r2SCAN-L predicts that tetragonal PtNiRh8Hf6 [I4/mmm, tetragonal] (remark: doubtful: it includes the strain energy of another functional's geometry) has a mixing energy relative to Hf3Rh4Ni and Hf3Rh4Pt in the P4/mmm structure of -12.74 meV/atom.